{"compound": "Si2 Ta1 Zr2 (100) surface", "space_group": "P4/mbm", "system": "13.7 Å film", "method": "HSE", "WF [eV]": 3.68}
{"compound": "Al5 Ni2 (001) surface", "space_group": "C2/c", "system": "6.6 Å film", "method": "HSE03", "WF [eV]": 4.41}